Simulation summary

When LaAuAs in P3m1 is calculated with MS-PBEl, the electronic density of states near the Fermi level (within about 0.2 eV) is 0.605 states/eV per atom and the Fermi velocity averaged over the Fermi surface is 3.919 10⁵ m/s.

When Y2CrMoCSi2 in Cm is calculated with r²SCAN+rVV10, the electronic density of states near the Fermi level (within about 0.2 eV) is 0.303 states/eV per atom.

When Y3CuZn2 in P4/mmm is calculated with WC, the electronic density of states near the Fermi level (within about 0.2 eV) is 0.968 states/eV per atom.

When the (101) surface plane of TaCu5 in P4/mmm (7.8 Å film) is calculated with PBEsol, the electronic density of states near the Fermi level (within about 0.2 eV) is 0.430 states/eV per atom.

When Co3Ga in I4/mmm is calculated with r2SCAN, the electronic density of states near the Fermi level (within about 0.2 eV) is 0.595 states/eV per atom, the Fermi velocity averaged over the Fermi surface is 3.943 10⁵ m/s, the electron spin polarization in an energy window around EF is -43.68 % and the highest spin moment of any atom is 1.774 μB.

We ran r2SCAN on the (11-20) surface plane of CoPt2Cu in R3m (8.0 Å film) and found that its electronic density of states near the Fermi level (within about 0.2 eV) is 0.691 states/eV per atom and its highest spin moment of any atom is 2.206 μB.

We ran MVS on the (11-20) surface plane of Sr2LaTe3 in P-3m1 (9.2 Å film) and found that its electronic density of states near the Fermi level (within about 0.2 eV) is 0.361 states/eV per atom.

When the (10-10) surface plane of Sc3ZnGa3Ge2 in P-62m (5.9 Å film) is calculated with HSE06, the electronic density of states near the Fermi level (within about 0.2 eV) is 0.262 states/eV per atom.

When a (11-20) film of Fe3CoNi (about 7 Å thick, with Mn for the outermost Fe) is calculated with PBEsol, the electronic density of states near the Fermi level (within about 0.2 eV) is 0.994 states/eV per atom, the electron spin polarization in an energy window around EF is -50.52 % and the highest spin moment of any atom is 3.728 μB.

When ScRu2Bi in Fm-3m is calculated with HSE06, the electronic density of states near the Fermi level (within about 0.2 eV) is 0.036 states/eV per atom.

When the (100) surface plane of CaMg5Ag2 in Immm (5.4 Å film) is calculated with PBEsol (remark: doubtful), the electronic density of states near the Fermi level (within about 0.2 eV) is 0.497 states/eV per atom.

When the (110) surface plane of Sc2PdAg in P4/mmm (9.4 Å film) is calculated with LDA, the electronic density of states near the Fermi level (within about 0.2 eV) is 0.937 states/eV per atom.

When ZrVGe in I4/mmm is calculated with LDA, the electronic density of states near the Fermi level (within about 0.2 eV) is 0.595 states/eV per atom.

When the (010) surface plane of Ca2Mg3Au2Ga in Cm (4.4 Å film) is calculated with HSE06 (remark: doubtful), the electronic density of states near the Fermi level (within about 0.2 eV) is 0.655 states/eV per atom.

We ran PBEsol on the (100) surface plane of Hf2CN in P4/nmm (4.8 Å film) and found that its electronic density of states near the Fermi level (within about 0.2 eV) is 0.508 states/eV per atom.

We ran SOGGA on the (10-10) surface plane of ScHf2N3 in P-3m1 (5.5 Å film) and found that its electronic density of states near the Fermi level (within about 0.2 eV) is 0.422 states/eV per atom.